DFT results

According to r2SCAN+rVV10, lutetium indium tin telluride (Lu3In3SnTe7) (space group R3) has a volume of 31.9 Å³ per atom.
According to r2SCAN+rVV10, hafnium titanate (HfTiO4) (space group P2/c) has a volume of 10.4 Å³ per atom.
At the r2SCAN+rVV10 level, CrTeCl (space group P3m1) shows a volume of 24.7 Å³ per atom.
According to r2SCAN+rVV10, BaAl2Se4 (space group P4/nbm) has a volume of 28.5 Å³ per atom.
According to r2SCAN+rVV10, RbBa2SbO (space group P4/mmm) has a volume of 31.4 Å³ per atom.
At the rev-vdW-DF2 level, Ga2GeI8 (space group C2/m) shows a volume of 39.9 Å³ per atom.
At the r2SCAN+rVV10 level, Hf2NCl2 (space group R-3m) shows a volume of 17.3 Å³ per atom.
According to r2SCAN meta-GGA, OsSn2 intermetallic (space group I4/mcm) has a volume of 19.8 Å³ per atom.
At the r2SCAN meta-GGA level, barium cadmium germanide (BaCd3Ge2) (space group P6/mmm) shows a volume of 25.5 Å³ per atom.
At the HSE06 hybrid DFT level, sodium strontium arsenide (NaSr2As) (space group R-3m) shows a volume of 42.5 Å³ per atom.
According to r2SCAN meta-GGA, SrIn2 intermetallic (space group P6_3/mmc) has a volume of 29.8 Å³ per atom.
According to r2SCAN meta-GGA, rhodium iridium oxide (RhIrO4) (space group Pmn2_1) has a volume of 10.5 Å³ per atom.